First-principles data

| Crystal | Symmetry | Theory | Remark | Formation energy referenced to the R-3m phases of YTlTe2 and YTlS2 [meV atom⁻¹] |
|---|---|---|---|---|
| Y2Tl2Te3S | Cm | LDA | doubtful: it includes the strain energy of another functional's geometry | 12.24 |